Simulation summary

Formula; Case; Method; Remark; ¹⁷O C_Q [MHz]; Quadrupolar asymmetry parameter η_Q
amorphous InGaZnO4 (cooled at 270 K/ps); "O atom (bonded to 2 In, 1 Ga and 1 Zn; 2.82 Å from the defect) at interstitial H (charge -1; as H on metal; nearest metals Zn at 1.6 Å, In at 2.1 Å, Ga at 2.3 Å, Ga at 2.9 Å and Ga at 3.0 Å)"; DFT (r2SCAN); "such values missed their lab check; a learned potential made the glass; usually not the lowest form at this charge"; 2.55; 0.84